Calculated properties

[HSE06@PBE] BN (P-6m2), sheet, 3 layers: electron affinity χ = 0.84 eV [measured: BN (cubic, F-43m): electron affinity = -0.3 eV]
[SevenNet-l3i5 (machine-learned potential)] CaFe2PAs (I4mm) (remark: without LO-TO splitting): highest phonon wavenumber at q = 0 (without LO–TO splitting) = 410 1/cm
[r2SCAN] cubic ordered YbSe₀.₂₅S₀.₇₅ (#221): polycrystalline transverse sound velocity = 2.536 km/s, Debye characteristic temperature from elastic data = 295.6 K
[PBEsol] orthorhombic FeCoB₂(100) slab (#31), slab thickness = 4.5 Å: average DOS within approximately ±0.2 eV of the Fermi level = 0.653 states/eV per atom, near-E_F spin polarization = -44.96 %, maximum local spin moment = 1.753 μB